DFT results

According to r²SCAN, Na5Cr2Nb3O10 [R3m, #160] has a largest atom-resolved magnetic moment of 2.41 Bohr magnetons, a μ0M of 0.00 T and an E(lowest non-FM order) − E(FM) of -37.5 meV per magnetic atom.

According to r²SCAN, Lu2Mg3Sn3 [P4/mmm, #123] has a magnetic moment per atom of 0.00 μ_B/atom.

At the r²SCAN level, MoIrPtAl7 [I4mm, #107] shows a density of 6.89 g/cm^3, an E_hull (compound itself excluded from the hull) of 91 meV atom⁻¹, a cohesive energy (E_coh) of 4.97 eV/atom and a density of states at the Fermi level of 0.33 per eV per atom.

At the r²SCAN level, Hf2NbCo3 [P-3m1, #164] shows a magnetic moment per atom of 0.67 μ_B/atom.

At the HSE level, BaSrO2 [P63/mmc] shows a theoretical band gap of 4.26 eV.

At the r²SCAN level, Li2Cd2O3 [C2/m, #12] shows a heat of formation of -1.51 eV/atom.

At the HSE level, Hg4SeF2 [Fmm2, #42] shows a theoretical band gap of 1.69 eV.

At the r2SCAN+rVV10 level, Sr3Os2Tc2O12 [R32] shows a density of 7.26 g/cm^3, an E_hull (compound itself excluded from the hull) of 39 meV atom⁻¹ and a cohesive energy (E_coh) of 5.80 eV/atom.

At the r²SCAN level, Sr2GdPd4As4 [Pmmm, #47] shows a cell volume per atom of 20.9 Å3/atom.

At the r2SCAN+D3 level, Ti2ZnH2 [I4/mmm, #139] shows a cell volume per atom of 10.2 Å3/atom.

According to r2SCAN+rVV10, ArCr2CBr2 [P-3m1, #164] has a density of 4.68 g/cm^3, an E_hull (compound itself excluded from the hull) of 96 meV atom⁻¹ and a cohesive energy (E_coh) of 3.45 eV/atom.

According to r2SCAN+U+rVV10, V2MoCl7 [C2/m, #12] has a cell volume per atom of 22.6 Å3/atom.

At the r²SCAN level, LaAuIn [Pnma] shows a modulus of elasticity in shear of 25 GPa and an E of 68 GPa.

At the r²SCAN level, BeCN2 [Pnma, #62] shows a density of 2.15 g/cm^3, an E_hull (compound itself excluded from the hull) of 8 meV atom⁻¹ and a cohesive energy (E_coh) of 5.83 eV/atom.

According to B3LYP, CsF3 [Pnnm, #58] has a theoretical band gap of 4.78 eV.

At the GGA-PBE level, Gd6BSb2 [P-62m, #189] shows a cell volume per atom of 26.8 Å3/atom.

At the r²SCAN level, Al2SiCN2 [R3m] shows a heat of formation of -1.16 eV/atom.

At the r2SCAN linear response, Monte Carlo level, NdCrO3 [Pnma, #62] shows an AFM transition temperature T_N from linear-response Jij of 173 K. As measured, it has a Néel temperature of 219 K (Cr spin ordering).

At the r²SCAN level, YMgSn [P63/mmc, #194] shows a modulus of elasticity in shear of 37 GPa and an E of 91 GPa.

According to r2SCAN+rVV10, Cs2KAs [F-43m] has a density of 4.12 g/cm^3, an E_hull (compound itself excluded from the hull) of 23 meV atom⁻¹ and a cohesive energy (E_coh) of 1.84 eV/atom.

According to HSE, LiCrSe2 [P63mc, #186] has a theoretical minimum vertical gap between the valence and conduction bands of 2.04 eV.

At the r2SCAN+U+rVV10 level, FeNbI6 [P-31m, #162] shows a heat of formation of -0.48 eV/atom.

At the HSE06+D3 level, CdI2 [R-3m] shows a theoretical band gap of 3.25 eV. Experiment gives CdI2 (phase not stated) a band gap of 3.1 eV (bulk).

According to r2SCAN+U, Lu3Ni2TaO9 [Pna21, #33] has a cell volume per atom of 11.2 Å3/atom.

According to r²SCAN, V2SiC [P63/mmc, #194] has a theoretical band gap of 0.00 eV.

At the rev-vdW-DF2 level, BeSnF4 [P2/c, #13] shows a cell volume per atom of 14.8 Å3/atom.

According to r²SCAN, Sr2NiNbO6 [I4/mcm, #140] has a magnetic moment per atom of 0.00 μ_B/atom.

At the HSE level, LiAg2AuCl6 [P-1, #2] shows a theoretical minimum vertical gap between the valence and conduction bands of 1.99 eV.

At the r2SCAN+rVV10 level, Mn3Cd3As2Te3 [Imm2, #44] shows a heat of formation of -0.41 eV/atom.

According to r2SCAN+rVV10, Cu3TeSe3Cl [R3m, #160] has a heat of formation of -0.25 eV/atom.

At the GGA-PBE level, Ti5Se4 [I4/m, #87] shows a density of 5.59 g/cm^3, an E_hull (compound itself excluded from the hull) of -25 meV atom⁻¹, a cohesive energy (E_coh) of 5.16 eV/atom and a density of states at the Fermi level of 0.79 per eV per atom.

According to r2SCAN+rVV10, Mg(ClO3)2·2H2O [P21/c, #14] has a heat of formation of -0.88 eV/atom.